Calculations on tetragonal SnSi6C [P-42m] (under biaxial strain of -2.4% in the (001) plane) with r2SCAN yield an εzz (z normal to the (001) plane) of 1.923 %.

Calculations on cubic Co-Ni compound CoNi7 [Fm-3m] with HSE06 (remark: doubtful) yield a longitudinal acoustic velocity (polycrystalline average) of 5.262 km s⁻¹, a vt (polycrystal) of 3.153 km s⁻¹ and a θD from elastic constants of 467.7 K.

Calculations on cubic rubidium indium hydride Rb3InH6 [Fm-3m] (keeping the Rb3RhH6 lattice) with r2SCAN (remark: without LO-TO splitting) yield a maximum zone-center phonon frequency (no LO-TO splitting) of 1685 cm-1.

With LDA, we obtain for AgYSSe [R3m] a wavenumber of the lowest-lying optical phonon at the Brillouin zone centre (negative if imaginary) of 67.45 cm-1.

Calculations on monoclinic AuPO4 [C2/c] with r2SCAN (remark: without LO-TO splitting) yield a maximum zone-center phonon frequency (no LO-TO splitting) of 1085 cm-1.

With r2SCAN, we obtain for tetragonal Sc-La-Y compound ScLa2Y [P4/mmm] (remark: doubtful: the cell is unstable against strain in DFT) a second-order elastic constant C11 of 76.32 GPa, a second-order elastic constant C12 of -0.26 GPa, a second-order elastic constant C13 of 30.41 GPa, a second-order elastic constant C33 of 39.58 GPa and a second-order elastic constant C44 of 37.29 GPa.

With evGW@r2SCAN, we obtain for tetragonal InAsO4 [I4_1/a] a calculated E_gap of 4.36 eV.

With HSE06, we obtain for trigonal GaAl2NP2 [P3m1] a calculated E_gap of 0.87 eV.